Computed values

CdB₄Sn (Pmmm, No. 47)
functional: r²SCAN
ρ: 6.477 g/cm^3
mean nearest-neighbor separation: 2.115 Å
unit-cell parameter a: 3.136 Å
unit cell dimension c: 5.469 Å
average Sn-site bond length (12 nearest neighbors): 2.744 Å

WCrO6 (P21/m), +2% biaxial strain in the (001) plane
functional: rev-vdW-DF2
volume per atom: 12 Å3/atom

MgZnO2 (Cm)
functional: vdW-DF-cx
ΔHf: -2.3 eV/atom

RbPbI₂Br (Pmmm, No. 47)
functional: PBEsol
volume per atom: 43 Å3/atom

MgPbSSe (R3m)
functional: PBEsol
conduction-band effective mass: 0.27 m_e

MnFePtCo (P4mm)
functional: PBEsol
remark: doubtful
unit-cell parameter a: 2.750 Å
unit cell dimension c: 6.569 Å
ρ: 12.19 g/cm^3
mean nearest-neighbor separation: 2.481 Å
d_min(Co–first shell): 2.399 Å
longest center-to-vertex distance in the Co coordination polyhedron: 2.750 Å

Au₄InBi (R3, No. 146), (0001) biaxial strain, ε = -3%
functional: PBEsol
calculated band gap Eg: 0.0 eV

NaCoGeO4 (P6222)
functional: PBE+U
volume per atom: 16 Å3/atom